{"compound": "4H-silicon carbide", "system": "complex formed by a S atom occupying a C lattice site and a S atom occupying a C lattice site", "method": "DFT-HSE06", "Eb for (S_C–S_C)^{•••} from S_C^{•} + S_C^{••} (isolated defects minus complex) [eV]": -0.89, "Eb for (S_C–S_C)^{••} from S_C^{•} + S_C^{•} (isolated defects minus complex) [eV]": -0.20, "Eb for (S_C–S_C)^{•} from S_C^{×} + S_C^{•} (isolated defects minus complex) [eV]": 0.05, "Eb for (S_C–S_C)^{×} from S_C^{×} + S_C^{×} (isolated defects minus complex) [eV]": 0.09}
{"compound": "TiSnO4(010) slab", "space_group": "Cmmm, orthorhombic", "system": "O-terminated, with TiSnO2 beneath", "method": "DFT-r2SCAN", "out-of-plane displacement of outer oxygen atoms (positive away from the slab centre) [angstrom]": -0.01}
{"compound": "CdC10N2H8I2", "space_group": "Cmmm", "method": "r2SCAN+rVV10", "monolayer EA [eV]": 3.77, "layer thickness z_max − z_min from atomic coordinates [angstrom]": 4.31, "interlayer d-spacing of the bulk [angstrom]": 6.52, "shortest distance between atoms in adjacent layers [angstrom]": 2.61}
{"compound": "CoNi8(110) slab", "space_group": "I4/mmm, tetragonal", "system": "terminated by 3 Ni, with CoNi2 beneath", "method": "DFT-r2SCAN", "out-of-plane displacement of outer nickel atoms (positive away from the slab centre) [angstrom]": -0.05}